Calculated properties

gaseous NbBr (name: niobium monobromide) was studied in B2GP-PLYP-D3(BJ)//ωB97X-D3(BJ) (remark: not checked against measurements; a ground state's spin is unsure), where its adiabatic electron affinity EA_ad equals 1.06 eV and its anion vertical electron detachment energy (VEDE) equals 1.19 eV.
gaseous iPr-fmd (name: the neutral radical of the N,N'-diisopropylformamidinato ligand) was studied in PBE0-D3(BJ)//ωB97X-D3(BJ) (remark: this method's mean absolute error is over its lab check's limit), where its adiabatic electron affinity EA_ad equals 1.87 eV.
Within r2SCAN-D4//ωB97X-D3(BJ), gaseous TiH2 (name: titanium dihydride) (remark: not checked against measurements; a ground state's spin is unsure) is found to have an adiabatic electron affinity EA_ad of 0.68 eV.
Within ωB97M-V//ωB97X-D3(BJ), gaseous Ti(SiH3)(OMe)2 (name: dimethoxo(silyl)titanium) (remark: not checked against measurements) is found to have an adiabatic electron affinity EA_ad of 0.93 eV.